formula & symmetry & system & functional & V/N [A^3/atom] \\
\hline
Ba2CoCuN & P4/mmm & - & PBEsol & 22 \\
Al4Sb3Se & Cmmm & - & r²SCAN & 23 \\
W2B3 & Imm2 & +1% biaxial strain in the (100) plane & r²SCAN & 10 \\
Ta$_{5}$S$_{8}$ & C2/m, no. 12 & at a pressure of 3 GPa & rev-vdW-DF2 & 17 \\